CdSiCl₆ (R3̄) / r²SCAN / E_form: -1.1 eV atom⁻¹
ScHfIrCo (F4̄3m), +2% (110) biaxial strain / MACE-MPA-0 (machine-learned potential) / strain energy per atom: 9.331 meV per atom / ⟨σ_∥⟩ (tension positive): 4.379 GPa
HfSn₂SSe₅ (P3m1) / r2SCAN+D3(BJ) / CBM effective mass: 0.41 m₀
Ga₂AlB₂N₅ (R3m) / r²SCAN / theoretical electronic band gap: 3.3 eV